Computed values

Compound; Symmetry; Case; Method; Remark; Result; experiment
ordered Ge0.5Si0.5O2 (001) surface; P21; 14.3 Å thick; PBE0@PBE; -; electron affinity 4.63 eV; -
PdSeS; P21/c; -; DFT (PBE); doubtful: it relaxed to a cell whose proportions differ from the given one's by over 8%; volume 23.1 Å³ per atom; -
delta′-niobium mononitride; -; -; BLYP; -; calculated band gap 0.00 eV; NbN (phase not stated): band gap = 0 eV (a metal, no gap)
BiSb5Se3Te6; Cm; 2D slab, 1-layer slab; PBE+D3(BJ); -; "mean distance to the nearest neighbour 2.982 Å; height between the outermost atoms 7.167 Å; lattice constant a 4.182 Å; lattice constant b 21.74 Å"; -